Simulation summary

compound, space group, case, functional, remark, result
(0 1 0)-oriented TiPdSi2 surface, #31, film thickness 17.2 Å, PBE+rVV10L, -, work function 4.7 eV
GaAlSeS, #156, "gallium-site germanium (Ge_Ga) (next to 1 Ga and 3 S), 1 in every 8 substituted", LDA, "doubtful: the moment doesn't fit the electron count, so bands are partly filled on this k-mesh", net spin moment of the cell 0.560 μB; largest spin moment on one atom 0.129 μB
(11-20)-oriented TaCrC2 surface, #187, film thickness 3.6 Å, PET-OMAD-S (machine-learned potential), -, surface energy 2.2 J/m2
RbBSe3, P21/c, "(010) surface, 12.3 Å film", GGA-PBEsol, -, surface energy 0.1 J/m2